DFT results

hexagonal InGaO3 [P63/mmc, No. 194] was studied in a photodiode's simulation (drift-diffusion, with HSE06's gap and AMSET on r2SCAN's bands) (remark: for evenly absorbed light, since the calculation absorbs none), where its photodetector bandwidth equals 0.91 GHz and its saturation photocurrent per unit area equals 204.5 A/cm². Within Boltzmann equation in the hybrid HSE06+D3, AlSiSe3 [R-3, No. 148] (temperature: 300, grain: 20) (remark: relaxed again to a c axis 7% shorter than its try's) is found to have an orientationally averaged κph at T = 300 K from the BTE with HSE06 force constants of 10.28 W/mK, a HSE06 Boltzmann-transport lattice thermal conductivity κl along the poorest-conducting direction at 300 K of 2.44 W/mK, a ratio of largest to smallest principal lattice thermal conductivity at 300 K from the phonon Boltzmann equation at the HSE06 level of 5.83, a mean relative phonon linewidth at 300 K (BTE, HSE06) of 1.33 %, a wave-like tunneling fraction of κL at 300 K from the Boltzmann transport equation with HSE06 of 1.72 % and a directionally averaged HSE06 κL at 300 K with 20 nm grains of 3.21 W/mK. Y3ScO6 [R-3, No. 148] was studied in r2SCAN, where its highest Γ-point phonon frequency without LO–TO splitting equals 636 1/cm, its phonon frequency ω of the strongest Raman-active mode with 120 < ω < 400 cm⁻¹ equals 340 1/cm, its Raman efficiency of the most intense line between 120 and 400 cm⁻¹ equals 63.7 10⁻⁹ per cm and steradian, its area of the most intense Raman band in the 120–400 cm⁻¹ range as a percentage of the full-spectrum area equals 22 % and its total Raman dS/dΩ (non-LO modes, 120–400 cm⁻¹) equals 210.9 10⁻⁹ per cm and steradian. Within r2SCAN+rVV10, AgMg2GaTe4 [I-42m, No. 121] is found to have an electron DOS mass of 0.30 mₑ, a hole DOS mass of 0.99 mₑ, a minimum energy separation to the next conduction band for states near the CBM of 0.82 eV, a minimum directional electron effective mass of 0.23 mₑ, a largest principal value of the conduction-band effective mass tensor of 0.28 mₑ and an abs(Ec↑ − Ec↓) of 0.00 eV.